First-principles data

According to ωB97X-D3(BJ), the product complex that precedes separation into WHF5 and SiF(NH2)3 in the vapor-phase WF6 + SiH(NH2)3 reaction (singlet; second reactant: a molecular model of a hydride on nitride; surface modeled: silicon nitride) has a S_rel (298 K, 1 bar, separated reactants as zero) of -167.5 J/(mol K), a bond length d_W–N of the additional bond between the two reacting species of 2.27 angstrom, an order of the additional tungsten-nitrogen bond between the two reacting species from Mayer analysis of 0.51 and a net Hirshfeld charge on the first reactant moiety of -0.41 e.
According to ωB97X-D3(BJ), the reactant complex of the gas-phase abstraction Ir(EtCp)(cod) + H → Ir(cyclo[C(CH2CH2)CHCHCHCH])(cod) + H2 (doublet; cod: 1,5-cyclooctadiene) has a S_rel (298 K, 1 bar, separated reactants as zero) of -64.9 J/(mol K), a net Hirshfeld charge on the first reactant moiety of -0.02 e and an α minus β electron population on the first reactant's atoms of 0.03.
At the ωB97X-D3(BJ) level, the product complex of the gas-phase reaction Hf(CH3)2Cp2 + Si(O)(OSiH3)3 → Hf(CH2)(CH3)Cp2 + Si(OH)(OSiH3)3 (doublet; second reactant: a molecular model of a non-bridging oxygen, which is an Si-O radical; surface modeled: silica) shows a S_rel (298 K, 1 bar, separated reactants as zero) of -208.1 J/(mol K), a net Hirshfeld charge on the first reactant moiety of 0.22 e and an α minus β electron population on the first reactant's atoms of 0.95.
At the ωB97X-D3(BJ) level, the product complex of the gas-phase protolysis Mo(CH2CHCH2)Cp(CO)2 + HCl → Mo(CH2CHCH2)Cl(CO)2 + CpH (singlet) shows a S_rel (298 K, 1 bar, separated reactants as zero) of -150.0 J/(mol K) and a net Hirshfeld charge on the first reactant moiety of 0.30 e.
According to ωB97X-D3(BJ), the reactant complex of the gas-phase protolysis Rh(acac)(cod) + HI → Rh(cod)I + Hacac (singlet; Hacac: acetylacetone (enol), acac: acetylacetonate, cod: 1,5-cyclooctadiene) has a S_rel (298 K, 1 bar, separated reactants as zero) of -140.9 J/(mol K), a bond length d_Rh–H of the additional bond between the two reacting species of 1.95 angstrom, an order of the additional rhodium-hydrogen bond between the two reacting species from Mayer analysis of 0.14 and a net Hirshfeld charge on the first reactant moiety of 0.12 e.
According to ωB97X-D3(BJ), the post-reactive complex in the gas-phase abstraction reaction of MoO2Br2 with SiCl3 to give MoO2Br and SiBrCl3 (2S+1 = 2) has a S_rel (298 K, 1 bar, separated reactants as zero) of -156.7 J/(mol K), a net Hirshfeld charge on the first reactant moiety of -0.25 e and an α minus β electron population on the first reactant's atoms of 0.98.
At the ωB97X-D3(BJ) level, an intermediate in the gas-phase ligand metathesis RuF5 + AlCl3 → RuClF4 + AlCl2F (quartet, with both the old and the new bonds, off the path) (remark: spin-contaminated) shows a S_rel (298 K, 1 bar, separated reactants as zero) of -173.4 J/(mol K), a net Hirshfeld charge on the first reactant moiety of -0.02 e and an α minus β electron population on the first reactant's atoms of 2.96.
According to ωB97X-D3(BJ), the entrance-channel complex of the gas-phase RhCl3 + SiH3 → RhCl2 + SiH3Cl abstraction (2S+1 = 2) (remark: a ground state's spin is unsure) has a S_rel (298 K, 1 bar, separated reactants as zero) of -149.2 J/(mol K).
According to ωB97X-D3(BJ), an intermediate species in the vapor-phase reaction between IrCl3 and SiH4 that yields Ir(SiH3)Cl2 and HCl (triplet, whose only reacting bonds are the old Ir-Cl and the new Ir-Si) has a S_rel (298 K, 1 bar, separated reactants as zero) of -133.8 J/(mol K), a bond length d_Ir–H of the additional bond between the two reacting species of 1.58 angstrom, an order of the additional iridium-hydrogen bond between the two reacting species from Mayer analysis of 0.72, a net Hirshfeld charge on the first reactant moiety of -0.14 e and an α minus β electron population on the first reactant's atoms of 1.96.
According to ωB97X-D3(BJ), the product complex for the gas-phase protonolysis reaction IrCl3 + HI → IrCl2I + HCl (triplet state) has a S_rel (298 K, 1 bar, separated reactants as zero) of -138.2 J/(mol K), a net Hirshfeld charge on the first reactant moiety of -0.19 e and an α minus β electron population on the first reactant's atoms of 1.66.
According to ωB97X-D3(BJ), the reactant complex of the gas-phase addition Ta((CH3)3CN)(N(CH3)2)3 + N2H4 → Ta((CH3)3CNH)(N(CH3)2)3(NH2NH) (spin multiplicity 1) has a S_rel (298 K, 1 bar, separated reactants as zero) of -162.7 J/(mol K) and a net Hirshfeld charge on the first reactant moiety of -0.19 e.
At the ωB97X-D3(BJ) level, the reactant complex of the gas-phase oxidative addition RhCp(CO) + HCl → RhHCpCl(CO) (spin multiplicity 1) shows a S_rel (298 K, 1 bar, separated reactants as zero) of -130.8 J/(mol K) and a net Hirshfeld charge on the first reactant moiety of -0.17 e.
At the ωB97X-D3(BJ) level, the post-reactive complex for TaI5 + Zn(C2H5)2 → Ta(C2H5)I4 + Zn(C2H5)I (ligand exchange, gas phase) (spin multiplicity 1) shows a S_rel (298 K, 1 bar, separated reactants as zero) of -172.4 J/(mol K), a bond length d_Ta–H of the additional bond between the two reacting species of 2.48 angstrom, an order of the additional tantalum-hydrogen bond between the two reacting species from Mayer analysis of 0.12, a d(I–Zn) of the shorter extra bond linking the two reactants of 2.69 angstrom, a Mayer BO (I-Zn, shorter additional reactant–reactant bond) of 0.42 and a length of the longer additional bond between the reactants (I-Zn) of 2.71 angstrom.
According to ωB97X-D3(BJ), the product complex of the gas-phase silylation Ta(N(CH3)2)5 + SiH4 → Ta(N(CH3)2)4(SiH3) + HN(CH3)2 (spin multiplicity 1) has a S_rel (298 K, 1 bar, separated reactants as zero) of -157.4 J/(mol K) and a net Hirshfeld charge on the first reactant moiety of 0.14 e.
According to ωB97X-D3(BJ), the post-reaction complex for the gas-phase silyl transfer AlCl3 + SiH4 → Al(SiH3)Cl2 + HCl (spin multiplicity 1) has a S_rel (298 K, 1 bar, separated reactants as zero) of -92.8 J/(mol K) and a net Hirshfeld charge on the first reactant moiety of -0.06 e.
According to ωB97X-D3(BJ), the NbF5···CH3OH precursor complex on the gas-phase protolysis pathway to Nb(CH3O)F4 + HF (spin multiplicity 1) has a S_rel (298 K, 1 bar, separated reactants as zero) of -145.0 J/(mol K) and a net Hirshfeld charge on the first reactant moiety of -0.23 e.